{"formula": "Pb3S2Se", "sg": "P-3m1", "case": "(11-20) surface, 8.4 Å film", "xc": "GGA-PBEsol", "surface energy σ [J/m^2]": 0.35}
{"formula": "PdPtGeSi", "sg": "P21/m, No. 11", "case": "(010) facet, 7.2 Å slab", "xc": "SevenNet-0 (machine-learned potential)", "surface energy σ [J/m^2]": 0.85}
{"formula": "CuScSi", "sg": "P-62m, No. 189", "case": "(10-10) facet, 5.5 Å slab", "xc": "PET-OMAD-S (machine-learned potential)", "surface energy σ [J/m^2]": 2.00}
{"formula": "fluorite CdF2", "sg": "Fm-3m", "case": "(111) surface, 9.3 Å film", "xc": "r²SCAN", "surface energy σ [J/m^2]": 0.48}
{"formula": "monoclinic ZrO2", "sg": "P21/c", "case": "(010) surface, 10.4 Å film", "xc": "MACE-MPA-0+D3(BJ) (machine-learned potential)", "surface energy σ [J/m^2]": 2.56, "experiment": "ZrO2 (monoclinic, P21/c): mean surface energy = 2.9 J/m² (surface enthalpy, hydrated surface, averaged over facets, calorimetry on nanoparticles)"}
{"formula": "LiCuO", "sg": "I4/mmm", "case": "(110) surface, 6.0 Å film", "xc": "rigid-ion Morse (force field)", "surface energy σ [J/m^2]": 0.30}
{"formula": "galena (lead sulphide)", "case": "(110) facet, 6.4 Å slab", "xc": "PET-OMat-S (machine-learned potential)", "surface energy σ [J/m^2]": 0.58}
{"formula": "CrWNb2N2", "sg": "P4mm, No. 99", "case": "(110) facet, 4.3 Å slab", "xc": "r²SCAN", "remark": "doubtful", "surface energy σ [J/m^2]": 2.36}
{"formula": "Cu3Au-type PtCu3", "case": "(111) facet, 4.2 Å slab", "xc": "GGA-PBE", "remark": "doubtful: it includes the strain energy of another functional's geometry", "surface energy σ [J/m^2]": 1.37}
{"formula": "PdPt", "sg": "I41/amd, No. 141", "case": "(110) facet, 8.4 Å slab", "xc": "rev-vdW-DF2", "remark": "doubtful: it includes the strain energy of another functional's geometry", "surface energy σ [J/m^2]": 2.21}
{"formula": "ZrGe", "sg": "Pnma", "case": "(100) surface, 10.5 Å film", "xc": "GGA-PBEsol", "surface energy σ [J/m^2]": 2.28}
{"formula": "Zn2CdMgS4", "sg": "P3m1, No. 156", "case": "(11-20) facet, 7.8 Å slab", "xc": "PBE+D3(BJ)", "remark": "doubtful: it includes the strain energy of another functional's geometry", "surface energy σ [J/m^2]": 0.68}
{"formula": "TiSi3C4", "sg": "P3m1, No. 156", "case": "(11-20) facet, 7.8 Å slab", "xc": "AM05", "remark": "doubtful: it includes the strain energy of another functional's geometry", "surface energy σ [J/m^2]": 2.40}
{"formula": "AlGa2P3", "sg": "P3m1, No. 156", "case": "(11-20) facet, 5.7 Å slab", "xc": "PBE+D3", "surface energy σ [J/m^2]": 1.03}
{"formula": "HfZr2N3", "sg": "P-3m1", "case": "(10-10) surface, 11.1 Å film", "xc": "WC", "remark": "doubtful: it includes the strain energy of another functional's geometry", "surface energy σ [J/m^2]": 2.88}
{"formula": "CaAl2Si2", "sg": "P-3m1", "case": "(11-20) surface, 4.2 Å film", "xc": "LDA", "remark": "doubtful: it includes the strain energy of another functional's geometry", "surface energy σ [J/m^2]": 1.01}
{"formula": "GaAl2Bi3", "sg": "Imm2", "case": "(010) surface, 13.5 Å film", "xc": "r²SCAN", "surface energy σ [J/m^2]": 0.50}
{"formula": "Ti3CN2", "sg": "P-3m1, No. 164", "case": "(10-10) facet, 7.8 Å slab", "xc": "GGA-PBEsol", "surface energy σ [J/m^2]": 3.35}
{"formula": "Ag", "sg": "Fm-3m", "case": "(111) surface, 7.2 Å film", "xc": "revPBE", "remark": "doubtful: it includes the strain energy of another functional's geometry", "surface energy σ [J/m^2]": 0.59, "experiment": "Ag (Fm-3m): mean surface energy = 1.14 J/m² (crystal-vapor)"}
{"formula": "AlIn4P4As", "sg": "R3m, No. 160", "case": "(11-20) facet, 8.3 Å slab", "xc": "GGA-PBEsol", "surface energy σ [J/m^2]": 0.65}
{"formula": "TiTaB2", "sg": "R-3m, No. 166", "case": "(10-10) facet, 5.6 Å slab", "xc": "GGA-PBE", "surface energy σ [J/m^2]": 2.24}
{"formula": "Mn3Ir", "sg": "P63/mmc", "case": "(10-10) surface, 8.9 Å film", "xc": "GGA-PBE", "remark": "doubtful", "surface energy σ [J/m^2]": 2.72}
{"formula": "Zn3SSe2", "sg": "P3m1, No. 156", "case": "(11-20) facet, 4.0 Å slab", "xc": "PET-MAD-S 1.6+D3(BJ) (machine-learned potential)", "surface energy σ [J/m^2]": 0.51}
{"formula": "Cd2SrP2", "sg": "P-3m1, No. 164", "case": "(0001) facet, 7.3 Å slab", "xc": "GGA-PBE", "surface energy σ [J/m^2]": 0.42}